Calculated properties

crystal  space group  system  functional  remark  result
hexagonal AlTe  P6_3/mmc  CB electrons  HSE06 + SOC  -  Seebeck coefficient S at T = 300 K and doping concentration 1e+18 cm⁻³ -558 uV/K; Seebeck coefficient S at T = 300 K and doping concentration 1e+19 cm⁻³ -361 uV/K; Seebeck coefficient S at T = 300 K and doping concentration 1e+20 cm⁻³ -173 uV/K; Seebeck coefficient S at T = 300 K and doping concentration 1e+21 cm⁻³ -41 uV/K
monoclinic MoO6Y2  C2/c  CB electrons  r2SCAN + SOC  The electrons are so heavy that they may hop rather than move in bands, which the calculation assumes  Seebeck coefficient S at T = 600 K and doping concentration 1e+18 cm⁻³ -809 uV/K; Seebeck coefficient S at T = 600 K and doping concentration 1e+19 cm⁻³ -610 uV/K; Seebeck coefficient S at T = 600 K and doping concentration 1e+20 cm⁻³ -412 uV/K; Seebeck coefficient S at T = 600 K and doping concentration 1e+21 cm⁻³ -211 uV/K
ilmenite NaSbO3  R-3  holes  HSE06 + SOC  The holes are so heavy that they may hop rather than move in bands, which the calculation assumes  Seebeck coefficient S at T = 300 K and doping concentration 1e+18 cm⁻³ 834 uV/K; Seebeck coefficient S at T = 300 K and doping concentration 1e+19 cm⁻³ 636 uV/K; Seebeck coefficient S at T = 300 K and doping concentration 1e+20 cm⁻³ 438 uV/K; Seebeck coefficient S at T = 300 K and doping concentration 1e+21 cm⁻³ 241 uV/K
monoclinic BiO4Ru  Pc  at a temperature of 300 K  r2SCAN meta-GGA  -  cutoff frequency for 50% of the phonon heat transport 49 cm^-1; cutoff frequency for 90% of the phonon heat transport 256 cm^-1